r2SCAN+rVV10 predicts that C₁₂H₁₂CdO₆ (#15) has a ΔEf of -0.5 eV/atom.